Simulation summary

When MnVO4 [Cmmm] is calculated with PBEsol (remark: doubtful), the formation energy is -2.19 eV/atom.